| formula | space group | case | method | result |
|---|---|---|---|---|
| CMn2 | P-3m1 | - | AM05 | DOS near EF (about ±0.2 eV) 1.002 states/eV per atom; average band velocity magnitude at EF 2.312 10⁵ m/s; spin polarisation in the vicinity of the Fermi level 38.61 %; max. atomic spin moment ms 1.822 Bohr magnetons |
| SrAu4Sb4 | I4/m | fixed SrAu4Bi4 cell | r2SCAN+SOC | DOS near EF (about ±0.2 eV) 0.409 states/eV per atom |